PtCu2 (I41/amd), (001) surface, 5.6 Å film | r2SCAN+SOC | vacuum work function 5.28 eV